First-principles data

WSiC2 (space group P3m1), neutral W vacancy, cell size N_atoms = 36; DFT-LDA; electronic density of states near the Fermi level (within about 0.4 eV): 0.338 states/eV per atom
GeSi2C2Sn (space group I-4m2), As substituting for Sn, 1 in 5; DFT (PBEsol); electronic density of states near the Fermi level (within about 0.4 eV): 0.132 states/eV per atom
Ga6InAs2Sb5 (space group R3m), Se dopant on a Sb site (site 2 of 5), 5% Se doping; DFT (PBEsol); electronic density of states near the Fermi level (within about 0.4 eV): 0.088 states/eV per atom
Ni3Si (space group Pm-3m), neutral B interstitial, 32-atom cell; DFT-LDA; electronic density of states near the Fermi level (within about 0.4 eV): 0.480 states/eV per atom
PbSiGe2 (space group Pmm2); DFT (PBEsol); electronic density of states near the Fermi level (within about 0.4 eV): 0.109 states/eV per atom
In2Ca (space group P6_3/mmc), neutral Ca-on-In antisite defect, cell size N_atoms = 36; TPSS; electronic density of states near the Fermi level (within about 0.4 eV): 0.256 states/eV per atom
Co2YGe2 (space group I4/mmm), neutral Co-on-Ge antisite defect, cell size N_atoms = 25; DFT-LDA (remark: doubtful: the average over energy may be far from the value at the Fermi level itself, and can even change the other way); electronic density of states near the Fermi level (within about 0.4 eV): 0.801 states/eV per atom
PtCoSi2 (space group Pmc2_1); PW91; electronic density of states near the Fermi level (within about 0.4 eV): 0.262 states/eV per atom
PdAsSe (space group P2_13); r2SCAN+rVV10; electronic density of states near the Fermi level (within about 0.4 eV): 0.429 states/eV per atom
ordered Sn0.5Si0.125Ge0.375 (space group Pm); DFT (PBEsol); electronic density of states near the Fermi level (within about 0.4 eV): 0.054 states/eV per atom
Au2BrI (space group Amm2), Te substituting for Br, 1 in 8; r2SCAN meta-GGA; electronic density of states near the Fermi level (within about 0.4 eV): 0.232 states/eV per atom
ordered Ta0.5Nb0.5N (space group P-6m2), S dopant on a N site, 1 out of 24; DFT (PBEsol); electronic density of states near the Fermi level (within about 0.4 eV): 0.203 states/eV per atom